monoclinic MnRb2BrCl6 (C2/m); HSE06 (remark: the magnetic order is undecided); maximum local moment m_max 3.69 μ_B; μ_0M_s 0.00 T; lowest energy among non-FM spin configurations, referenced to FM -1 meV per magnetic atom
rhombohedral Mn2Ba3As2Te2 (R-3m); r2SCAN+rVV10; maximum local moment m_max 4.16 μ_B; μ_0M_s 0.00 T; lowest energy among non-FM spin configurations, referenced to FM -212 meV per magnetic atom
hexagonal VHgTe2 (P63/mmc); r²SCAN; maximum local moment m_max 1.24 μ_B; μ_0M_s 0.00 T; lowest energy among non-FM spin configurations, referenced to FM -2 meV per magnetic atom
orthorhombic NbLi5O4 (Pmmn); r²SCAN; maximum local moment m_max 0.70 μ_B; μ_0M_s 0.00 T; lowest energy among non-FM spin configurations, referenced to FM -4 meV per magnetic atom
cubic Mn4BaO12 (Im-3m); r²SCAN; maximum local moment m_max 2.11 μ_B; μ_0M_s 0.00 T; absolute value of the spin polarization at EF 100 %; lowest energy among non-FM spin configurations, referenced to FM -104 meV per magnetic atom
Y3Sn (Pm-3m); r²SCAN; maximum local moment m_max 0.54 μ_B; μ_0M_s 0.25 T; absolute value of the spin polarization at EF 40 %; lowest energy among non-FM spin configurations, referenced to FM 28 meV per magnetic atom
monoclinic VFeS2 (C2/c); r2SCAN+rVV10; maximum local moment m_max 3.26 μ_B; μ_0M_s 0.00 T
CoC (P3m1); r2SCAN+rVV10 (remark: the magnetic order is undecided); maximum local moment m_max 1.97 μ_B; μ_0M_s 1.11 T; absolute value of the spin polarization at EF 57 %; lowest energy among non-FM spin configurations, referenced to FM 0.0 meV per magnetic atom